Simulation summary

r²SCAN+rVV10 + spin-orbit coupling predicts that the Au adatom on free-standing monolayer SnSe (puckered) (remark: such values missed their lab check) has a (+1/-1) defect level above the top of the valence band of 0.82 eV, a (+1/-1) defect level below the bottom of the conduction band of 0.48 eV and an ε(+1/-1) vs. vacuum of -3.83 eV.
RPBE//rev-vdW-DF2 gives CH2CHNH2(ads) on NiSi2(111) with Si termination (remark: the same calculation in rev-vdW-DF2 missed its lab check) an adsorption energy, with more negative values meaning stronger binding of -0.26 eV and an energy of formation from CH4(g), NH3(g) and H2(g) of 2.76 eV.
LAK on r²SCAN geometries predicts that an O atom (bonded to 1 In, 1 Ga and 2 Zn; 3.83 Å from the defect) at interstitial H (charge -1; as a hydroxyl; nearest metals Zn at 2.3 Å, Zn at 2.4 Å, Ga at 2.5 Å, In at 2.7 Å and In at 3.0 Å) in amorphous mixed oxide of indium, gallium and zinc in the atomic proportions 1:2:1 (remark: such values missed their lab check; a learned potential made the glass; metals trap two of the electrons, and in HSE06 such forms are almost never as stable as charge +1) has a C_Q(¹⁷O) of 3.39 MHz.
DD-PBE0 predicts that one N atom replacing one O atom in amorphous In-Ga oxide (In:Ga atomic ratio 3:1) (former O site (4 × In, originally 2.15, 2.16, 2.17, 2.21 Å), E_F at CB edge, vs. 1/2 N2 and 1/2 O2) (remark: a learned potential made the glass; not checked against measurements, and a related check on crystals missed; one site in one model) has a defect formation energy, q = -1 of 3.55 eV.
DFT-PBEsol gives Ti-doped antipolar orthorhombic Pbca ZrO2 with 6.25% of the cation sites occupied by Ti (polar-phase (001) in-plane lattice, ε_∥ = +2%, this phase in its lowest-energy epitaxial orientation, single quasirandom Zr30Ti2O64 supercell) (remark: not checked against measurements) a shortest pseudocubic lattice parameter of 4.918 Å, an intermediate edge length of the pseudocubic cell of 5.131 Å and a length of the longest pseudocubic cell edge of 5.354 Å.
spin-polarized r²SCAN+rVV10 on geometries relaxed without spin predicts that (001)-oriented polar orthorhombic ZrO2 (space group Pca2_1) between short-circuited titanium-terminated TiN(111) electrodes (thickness: 6 cation planes, electrodes: TiN (B1) strained to the film, model: abrupt single-domain, P reference: cubic fluorite) (remark: the same calculation in HSE06 missed its lab check; the film is so thin that its interfaces distort its middle) has an electron barrier Φ_e at the interface with negative bound polarization charge of 0.60 eV, an n-type SBH (polarization into the interface) of 0.35 eV, a hole Schottky barrier height with polarization pointing away from the interface of 3.75 eV and a hole Schottky barrier height with polarization pointing toward the interface of 3.99 eV.
DD-r²SCAN + one-dimensional multiphonon theory with HSE06 coupling predicts that the Co interstitial (Co_i) in GaN (spin magnetic moments of 3 and 2 μB in charge states +2 and +1, respectively) (remark: other routes probably dominate; depends on where the coupling is taken; such values missed their lab check badly, and real capture can be far faster) has a direct multiphonon hole capture cross-section at 300 K, charge state +1 of 1e-22 cm².
r²SCAN+rVV10//rev-vdW-DF2 gives AlH2Br adsorbed on W(110) (remark: the same calculation in rev-vdW-DF2 missed its lab check on binding energies; some starts fell apart, so it may be short-lived) a harmonic free energy of adsorption at 10 Pa and 200 °C of -2.60 eV, a harmonic free energy of adsorption at 10 Pa and 300 °C of -2.35 eV and a harmonic free energy of adsorption at 10 Pa and 400 °C of -2.10 eV.